DFT results

Crystal & Space group & System & Method & Result \\
\hline
Fe$_3$Co$_2$PtNi$_6$ & P3m1, no. 156 & - & optB88-vdW & density of electronic states g(E) within roughly 0.4 eV on either side of the Fermi level 1.255 states/eV per atom; spin polarization around the Fermi energy -54.60 %; maximum site-projected spin moment 2.644 Bohr magnetons \\
Ti$_5$NbNi$_6$Ag$_3$ & Cmmm, no. 65 & middle pair & GGA-PBEsol & density of electronic states g(E) within roughly 0.4 eV on either side of the Fermi level 0.857 states/eV per atom; defect–defect interaction energy (negative if attractive) -0.040 eV \\
YFeC & P4$_2$/mmc, no. 131 & Vac$_\text{C}^{0}$ center, supercell size: 24 atoms & GGA-PBEsol & density of electronic states g(E) within roughly 0.4 eV on either side of the Fermi level 0.859 states/eV per atom; spin polarization around the Fermi energy -26.66 %; net spin magnetic moment per cell 7.525 Bohr magnetons; maximum site-projected spin moment 1.171 Bohr magnetons \\
W$_3$Mo$_3$Pt$_2$ & P4mm, no. 99 & Ti$_\text{W}$ center (next to 2 Mo, 4 Pt and 6 W), substitution level 1/12 & r2SCAN meta-GGA & density of electronic states g(E) within roughly 0.4 eV on either side of the Fermi level 0.803 states/eV per atom \\
Mg$_3$Ir$_2$RhSn$_3$ & P-62m, no. 189 & Mg$_\text{Sn}^{0}$ center, supercell size: 27 atoms & HSE06 hybrid DFT & density of electronic states g(E) within roughly 0.4 eV on either side of the Fermi level 0.350 states/eV per atom \\
HfZr$_7$N$_8$ & P-6m2, no. 187 & C$_\text{N}$ center (site 2 of 4), 12.5% C-doped & r2SCAN meta-GGA & density of electronic states g(E) within roughly 0.4 eV on either side of the Fermi level 0.249 states/eV per atom \\
HfIr$_4$Al$_3$ & P4/mmm, no. 123 & Vac$_\text{Hf}^{0}$ center, supercell size: 32 atoms & MS0 & density of electronic states g(E) within roughly 0.4 eV on either side of the Fermi level 0.281 states/eV per atom \\
1T-vanadium(IV) sulfide & - & Cd$_\text{V}$ center, substitution level 1/9 & r2SCAN+D3(BJ) & density of electronic states g(E) within roughly 0.4 eV on either side of the Fermi level 0.538 states/eV per atom; spin polarization around the Fermi energy 73.44 %; net spin magnetic moment per cell 6.056 Bohr magnetons; maximum site-projected spin moment 1.149 Bohr magnetons \\
HgBa$_2$CuO$_4$ & P4/mmm, no. 123 & Hg$_\text{Ba}^{0}$ center, supercell size: 32 atoms & GGA-PBEsol & density of electronic states g(E) within roughly 0.4 eV on either side of the Fermi level 0.120 states/eV per atom \\
FeNi$_2$W & P4/mmm, no. 123 & Mn$_\text{Fe}$ center, 25% Mn-doped & GGA-PBEsol & density of electronic states g(E) within roughly 0.4 eV on either side of the Fermi level 0.820 states/eV per atom \\
lanthanum polonide & Fm-3m, no. 225 & Po$_\text{i}^{0}$ center, supercell size: 32 atoms & r2SCAN meta-GGA & density of electronic states g(E) within roughly 0.4 eV on either side of the Fermi level 0.740 states/eV per atom \\
NbPdSi & Pnma & Au substituting for Pd, 1 in 8 & HSE06 hybrid DFT & density of electronic states g(E) within roughly 0.4 eV on either side of the Fermi level 0.403 states/eV per atom \\
Sc$_2$PdAg & Fm-3m, no. 225 & Vac$_\text{Ag}^{0}$ center, supercell size: 32 atoms & HISS & density of electronic states g(E) within roughly 0.4 eV on either side of the Fermi level 0.550 states/eV per atom \\
ZrIr$_2$In & I4/mmm, no. 139 & - & r2SCAN meta-GGA & density of electronic states g(E) within roughly 0.4 eV on either side of the Fermi level 0.235 states/eV per atom \\
Ag2CuSnSe4 & I-4 & neutral Cu-on-Sn antisite, 32-atom cell & DFT-LDA & density of electronic states g(E) within roughly 0.4 eV on either side of the Fermi level 0.590 states/eV per atom \\
Y2IrNi & Fm-3m & neutral Ni vacancy, 32-atom cell & HSE06 hybrid DFT & density of electronic states g(E) within roughly 0.4 eV on either side of the Fermi level 0.414 states/eV per atom \\